r2SCAN gives La$_{2}$Ir$_{4}$BiSb$_{3}$ in P$\bar{4}$m2, tetragonal a states at the Fermi level per eV per atom of its element (Sb 5p) of 0.33.
r2SCAN gives TiTaNb$_{2}$ in P4/mmm, tetragonal a states at the Fermi level per eV per atom of its element (Ti 3d) of 1.31, a states at the Fermi level per eV per atom of its element (Ta 5d) of 1.03 and a states at the Fermi level per eV per atom of its element (Nb 4d) of 1.22.
r2SCAN gives La3Zn8Ga3 in C2/m a states at the Fermi level per eV per atom of its element (La 5d) of 0.76, a states at the Fermi level per eV per atom of its element (La 4f) of 0.094, a states at the Fermi level per eV per atom of its element (Zn 3d) of 0.008, a states at the Fermi level per eV per atom of its element (Ga 4s) of 0.030 and a states at the Fermi level per eV per atom of its element (Ga 4p) of 0.28.
r2SCAN+rVV10 predicts that Ca$_{3}$LaNi$_{2}$ in C2/m, monoclinic has a states at the Fermi level per eV per atom of its element (Ca 3d) of 0.48, a states at the Fermi level per eV per atom of its element (La 5d) of 1.23, a states at the Fermi level per eV per atom of its element (La 4f) of 0.081 and a states at the Fermi level per eV per atom of its element (Ni 3d) of 0.44.
r2SCAN predicts that CaFeCoB$_{2}$ in I$\bar{4}$m2, tetragonal has a states at the Fermi level per eV per atom of its element (Ca 3d) of 0.22, a states at the Fermi level per eV per atom of its element (Fe 3d) of 0.88, a states at the Fermi level per eV per atom of its element (Co 3d) of 0.67 and a states at the Fermi level per eV per atom of its element (B 2p) of 0.15.
r2SCAN predicts that Ba$_{5}$Pt$_{2}$Au in Cmcm, orthorhombic has a states at the Fermi level per eV per atom of its element (Ba 5d) of 0.41, a states at the Fermi level per eV per atom of its element (Pt 5d) of 0.032 and a states at the Fermi level per eV per atom of its element (Au 5d) of 0.013.
r2SCAN predicts that Zr2Se3 in C2/m has a states at the Fermi level per eV per atom of its element (Zr 4d) of 1.03 and a states at the Fermi level per eV per atom of its element (Se 4p) of 0.12.
r2SCAN+rVV10 gives Hg$_{2}$In$_{2}$ClF in Pmc2$_{1}$, orthorhombic a states at the Fermi level per eV per atom of its element (Hg 5d) of 0.002, a states at the Fermi level per eV per atom of its element (In 5s) of 0.053, a states at the Fermi level per eV per atom of its element (In 5p) of 0.052, a states at the Fermi level per eV per atom of its element (Cl 3p) of 0.029 and a states at the Fermi level per eV per atom of its element (F 2p) of 0.009.
r2SCAN+rVV10 predicts that La4SbTe3 in Cmmm has a states at the Fermi level per eV per atom of its element (La 5d) of 0.77, a states at the Fermi level per eV per atom of its element (La 4f) of 0.17, a states at the Fermi level per eV per atom of its element (Sb 5s) of 0.003, a states at the Fermi level per eV per atom of its element (Sb 5p) of 0.082, a states at the Fermi level per eV per atom of its element (Te 5s) of 0.003 and a states at the Fermi level per eV per atom of its element (Te 5p) of 0.064.
r2SCAN predicts that MnIr6In5 in Cmmm has a states at the Fermi level per eV per atom of its element (Mn 3d) of 0.13, a states at the Fermi level per eV per atom of its element (Ir 5d) of 0.26, a states at the Fermi level per eV per atom of its element (In 5s) of 0.005 and a states at the Fermi level per eV per atom of its element (In 5p) of 0.071.
r2SCAN+U predicts that FePdIrO$_{6}$ in P$\bar{3}$1c, trigonal has a states at the Fermi level per eV per atom of its element (Fe 3d) of 0.064, a states at the Fermi level per eV per atom of its element (Pd 4d) of 0.30, a states at the Fermi level per eV per atom of its element (Ir 5d) of 0.63 and a states at the Fermi level per eV per atom of its element (O 2p) of 0.21.
r2SCAN predicts that Hf$_{2}$TiNi$_{4}$As$_{4}$ in Pm, monoclinic has a states at the Fermi level per eV per atom of its element (Hf 5d) of 0.19, a states at the Fermi level per eV per atom of its element (Ti 3d) of 0.36, a states at the Fermi level per eV per atom of its element (Ni 3d) of 0.15, a states at the Fermi level per eV per atom of its element (As 4s) of 0.005 and a states at the Fermi level per eV per atom of its element (As 4p) of 0.062.
r2SCAN+rVV10 predicts that Fr$_{2}$LiYbI$_{6}$ in Fm$\bar{3}$m, cubic has a states at the Fermi level per eV per atom of its element (Yb 5d) of 0.008, a states at the Fermi level per eV per atom of its element (Yb 4f) of 2.40 and a states at the Fermi level per eV per atom of its element (I 5p) of 0.69.
r2SCAN gives Ca$_{4}$Ag$_{3}$In in Pmm2, orthorhombic a states at the Fermi level per eV per atom of its element (Ca 3d) of 0.56, a states at the Fermi level per eV per atom of its element (Ag 4d) of 0.030, a states at the Fermi level per eV per atom of its element (In 5s) of 0.027 and a states at the Fermi level per eV per atom of its element (In 5p) of 1.22.
r2SCAN gives Ba2AuIn3Ga4 in P-4m2 a states at the Fermi level per eV per atom of its element (Ba 5d) of 0.35, a states at the Fermi level per eV per atom of its element (Au 5d) of 0.10, a states at the Fermi level per eV per atom of its element (In 5s) of 0.021, a states at the Fermi level per eV per atom of its element (In 5p) of 0.22, a states at the Fermi level per eV per atom of its element (Ga 4s) of 0.059 and a states at the Fermi level per eV per atom of its element (Ga 4p) of 0.35.
r2SCAN predicts that Ta$_{5}$Mo$_{4}$Cr in P4/mmm, tetragonal has a states at the Fermi level per eV per atom of its element (Ta 5d) of 0.42, a states at the Fermi level per eV per atom of its element (Mo 4d) of 0.62 and a states at the Fermi level per eV per atom of its element (Cr 3d) of 1.14.